{"compound": "migration of silver in the plane of the coincidence interface between Ir(111) and the Ti-terminated (111) face of TiN", "system": "surface cell ratio 16:13, misorientation 13.9°, ε1 = 0.8% and ε2 = 0.8% in TiN", "method": "RPBE", "remark": "the same calculation in r2SCAN missed its lab check; an idealized interface; metastable, as the host can rebuild around the defect", "substitutional silver–iridium vacancy pair energy relative to the most stable silver state there [eV]": 1.12}